First-principles data

MgAg2 (Cmcm, #63) was studied in MACE-MPA-0 (machine-learned potential) (remark: without LO-TO splitting), where its highest phonon wavenumber at q = 0 (without LO–TO splitting) equals 222 cm-1.